Computed values

[DFT (LDA)] CsAgBr2Cl (I4/mmm), neutral silver vacancy (V_Ag) (next to 4 Br and 2 Cl), 30-atom cell: calculated max. energy gap near EF = 2.171 eV, calculated HOMO-LUMO energy gap ΔEHL = 0.000 eV
[DFT (r2SCAN)] VNi7 (Fm-3m), vanadium-site chromium (Cr_V), 1 in 4 (remark: doubtful): mean density of states in a window of roughly ±0.4 eV centred on EF = 1.131 states/eV per atom, spin polarization ratio near the Fermi energy = -45.04 %, total spin magnetic moment of the cell = 14.82 Bohr magnetons, largest local magnetic moment (spin contribution) = 2.989 Bohr magnetons
[HSEsol] LaTiAlGe2 (I-4m2), neutral titanium vacancy (V_Ti), 25-atom cell: mean density of states in a window of roughly ±0.4 eV centred on EF = 0.469 states/eV per atom
[DFT (r2SCAN)] Zn2CuAg12 (Immm): calculated density = 9.990 g/cm^3, average nearest-neighbor distance = 2.799 angstrom, average bond length from Cu to its 12 closest atoms = 2.813 angstrom, average bond length from Zn to its 12 closest atoms = 2.843 angstrom
[MACE-MPA-0 (machine-learned potential)] ordered Mg0.4Zn0.6S0.8Se0.2 (Cm): bulk modulus B0 = 61 GPa
[HSE06+D3(BJ)] ordered PtSSe0.75Te0.25 (Pm), sulfur-site antimony (Sb_S) (site 3 of 4), 1 in 8: substitution energy E_sub = 0.32 eV
[WC] Cs2Fe2TeI7 (P1), close pair (remark: not the ground state): calculated HOMO-LUMO energy gap ΔEHL = 0.130 eV
[hybrid DFT (HSE06)] Co2ZnSn4 (R-3m), (10-11) surface, 7.2 Å film: workfunction = 4.53 eV
[SevenNet-0 (machine-learned potential)] Ag2MnSiS4 (I-42m): VRH shear modulus G = 10.95 GPa, polycrystalline Young's modulus (Hill) = 30.62 GPa, elastic stiffness coefficient c11 = 56.27 GPa, elastic stiffness coefficient c12 = 43.21 GPa, elastic stiffness coefficient c13 = 45.59 GPa, elastic stiffness coefficient c33 = 75.15 GPa
[DFT (PBEsol)] LaRh2P2 (P4/nmm), (100) surface, 12.5 Å film: workfunction = 3.96 eV
[DFT (PBEsol)] NbAu4 (I4/mmm): mean density of states in a window of roughly ±0.2 eV centred on EF = 0.501 states/eV per atom, VRH shear modulus G = 37.61 GPa, polycrystalline Young's modulus (Hill) = 105.5 GPa, elastic stiffness coefficient c11 = 223.1 GPa, elastic stiffness coefficient c12 = 141.7 GPa, elastic stiffness coefficient c13 = 171.8 GPa
[DFT (LDA)] NpAs (Fm-3m), (001) surface, 8.6 Å film: mean density of states in a window of roughly ±0.2 eV centred on EF = 4.633 states/eV per atom, spin polarization ratio near the Fermi energy = 92.61 %, largest local magnetic moment (spin contribution) = 3.630 Bohr magnetons
[hybrid DFT (HSE06)] Ba3YNb2O9 (P-3m1): mean density of states in a window of roughly ±0.4 eV centred on EF = 0.213 states/eV per atom
[BEEF-vdW] 1T-ZrTe2 (P-3m1), zirconium-site lithium (Li_Zr), 1 in 9: mean density of states in a window of roughly ±0.4 eV centred on EF = 0.377 states/eV per atom
[SCAN+rVV10] Ca3CoIn3Sn2 (P-62m), tin-site magnesium (Mg_Sn), 1 in 6 (remark: doubtful: it includes the strain energy of another functional's geometry): substitution energy E_sub = 1.07 eV
[optB88-vdW] PdSnF6 (P-31c), Cr substituting for Pd, 1 in 6: mean density of states in a window of roughly ±0.4 eV centred on EF = 0.540 states/eV per atom, spin polarization ratio near the Fermi energy = 0.04 %, largest local magnetic moment (spin contribution) = 2.749 Bohr magnetons
[WC] TiMnRuAl (F-43m), (110) surface, 8.4 Å film: mean density of states in a window of roughly ±0.2 eV centred on EF = 0.856 states/eV per atom, spin polarization ratio near the Fermi energy = -36.96 %, largest local magnetic moment (spin contribution) = 3.281 Bohr magnetons
[DFT (PBEsol)] LiBa2RuO6 (Fm-3m), barium-site calcium (Ca_Ba), 1 in 8 (remark: doubtful): substitution energy E_sub = 0.76 eV
[optB86b-vdW] Hf2NbCN2 (I4mm), (110) surface, 11.2 Å film (remark: doubtful: it includes the strain energy of another functional's geometry): γ_surf = 1.86 J m-2
[DFT (LDA)] SnHgSe2 (R3m), free-standing 2D crystal, 1 layer (remark: doubtful): electron affinity = 4.68 eV
[DFT (PBEsol)] Cs2CaI4 (I4/mmm): elastic Debye temperature θD = 103.8 K
[HSE03] Ca2MgO3 (Immm), (010) surface, 11.6 Å film: valence band maximum below the vacuum level = 5.00 eV
[BEEF-vdW] GdAu2In (Fm-3m), neutral Au vacancy, 32-atom cell: mean density of states in a window of roughly ±0.4 eV centred on EF = 0.768 states/eV per atom, spin polarization ratio near the Fermi energy = -46.71 %, total spin magnetic moment of the cell = 56.48 Bohr magnetons, largest local magnetic moment (spin contribution) = 6.768 Bohr magnetons
[hybrid DFT (HSE06)] AcHO2 (P2_1/m), (010) surface, 12.2 Å film: valence band maximum below the vacuum level = 4.66 eV
[DFT (r2SCAN)] ordered HgSe0.4Te0.6 (I-4m2), (100) surface, 9.0 Å film: electron affinity = 4.46 eV
[rVV10] VSnSSe3 (Pm), free-standing 2D crystal, 2 layers (remark: doubtful): spin polarization ratio near the Fermi energy = 49.69 %
[DFT (r2SCAN)] ordered Sr0.5Ca0.5NbO3 (I-42m), (100) surface, 11.2 Å film: mean density of states in a window of roughly ±0.2 eV centred on EF = 0.368 states/eV per atom
[DFT (PBEsol)] ordered CoGa0.8Al0.2 (P4/mmm), (101) surface, 5.6 Å film: mean density of states in a window of roughly ±0.2 eV centred on EF = 0.896 states/eV per atom, spin polarization ratio near the Fermi energy = -32.97 %, largest local magnetic moment (spin contribution) = 1.356 Bohr magnetons
[DFT (PBEsol)] FeCoPt2 (I4/mmm): mean density of states in a window of roughly ±0.2 eV centred on EF = 0.696 states/eV per atom, mean Fermi velocity ⟨vF⟩ = 3.896 10⁵ m/s, spin polarization ratio near the Fermi energy = -42.20 %, VRH shear modulus G = 118.4 GPa, polycrystalline Young's modulus (Hill) = 305.6 GPa, elastic stiffness coefficient c11 = 352.9 GPa
[HISS] Hf3S4Se2, hafnium-site vanadium in a sheet, 1 in 12 (remark: doubtful: the cell isn't fully relaxed): electron affinity = 5.40 eV
[r²SCAN+SOC] La3Y3ScSe8 (R-3m), neutral selenium vacancy (V_Se) (5-fold site), 30-atom cell: mean density of states in a window of roughly ±0.4 eV centred on EF = 0.505 states/eV per atom
[DFT (PBEsol)] ordered Ga0.75Al0.25N (Cm), (010) surface, 7.9 Å film: valence band maximum below the vacuum level = 5.82 eV